Simulation summary

When RbKSb2S4 (100) [C2] (slab thickness = 19.0 Å) is calculated with AM05, the ionisation energy is 4.40 eV.

When FeCoPd2 [I4/mmm] is calculated with LDA, the N(E) within ~0.2 eV of EF is 0.891 states/eV per atom, the average vF is 2.987 10⁵ m/s, the electron spin polarization in an energy window around EF is -67.51 % and the largest atomic spin magnetic moment is 2.911 μB.

We ran r2SCAN+D3(BJ)-ATM on Ta_Al in AlSb [F-43m] (1-in-27 replacement) and found that its energy of substitution is 2.89 eV.

We ran r2SCAN+SOC on Sr2AuAl (11-20) [R3m] (slab thickness = 4.5 Å) (remark: doubtful) and found that its N(E) within ~0.2 eV of EF is 0.881 states/eV per atom.

When the (001) surface of CeRu4Sn6 [I-42m] (9.7 Å film) is calculated with r2SCAN, the mean nearest-neighbor separation is 2.572 Å, the separation of the film's two opposite outermost atomic planes is 8.785 Å and the shortest interatomic distance d_min is 2.484 Å.

We ran BLYP on AuCu3Al2 (001) [I41/amd] (slab thickness = 5.7 Å) (remark: doubtful) and found that its N(E) within ~0.2 eV of EF is 0.279 states/eV per atom.

We ran r2SCAN on Cu2Ni3Pd2 [Cm] and found that its N(E) within ~0.4 eV of EF is 0.916 states/eV per atom, its electron spin polarization in an energy window around EF is -64.77 %, its largest atomic spin magnetic moment is 0.778 μB and its enthalpy of mixing ΔH_mix from the C2/m end members Cu2Pd5 and Cu2Ni5 is 17.78 meV/atom.

We ran HISS on neutral Br_Cl in a sheet of ZrBrCl (cell size N_atoms = 36) (remark: doubtful) and found that its E_vac − E_CBM is 2.81 eV.

We ran PBEsol on neutral V_Al (site 2 of 3) in GaAlAs2 [P3m1] (vs. pure elements, 48 atoms/cell) (remark: doubtful) and found that its formation energy is 3.66 eV.

When a neutral Pt vacancy in PtSTe [C2/m] (36-atom cell) is calculated with r2SCAN+D3(BJ), the average outward displacement of the defect's nearest neighbors is 0.007 Å and the greatest distance moved by any host atom is 0.511 Å.

We ran PBEsol on MoRu2Ni (100) [Imm2] (slab thickness = 5.4 Å) and found that its N(E) within ~0.2 eV of EF is 1.465 states/eV per atom.

When HfPt2NiSi4 [Pm] is calculated with TM, the N(E) within ~0.4 eV of EF is 0.358 states/eV per atom.

When Ga_Cd (site 2 of 3) in Cd5HgO6 [C2/m] (1-in-15 replacement) is calculated with r2SCAN, the lattice parameter a is 5.807 Å, the lattice parameter b is 10.01 Å, the unit-cell edge length c is 5.777 Å, the ⟨dNN⟩ (dopant site, 6-fold coordination) is 2.071 Å and the ΔV_atom/V_atom is -0.848 %.

When Ga3Al2PSb4 [R3m] is calculated with r2SCAN, the lattice parameter a is 4.261 Å, the unit-cell edge length c is 52.23 Å, the ρ is 4.740 g/cc, the mean nearest-neighbor separation is 2.569 Å and the shortest interatomic distance d_min is 2.362 Å.

We ran HSE06 on La substituting for Y (site 3 of 3) in MgY2Zn3 [P-3m1] (1 in 12) and found that its N(E) within ~0.4 eV of EF is 0.417 states/eV per atom.

When Mn_Co in CoB [I41/amd] (1-in-16 replacement) is calculated with PBEsol, the energy of substitution is 0.02 eV.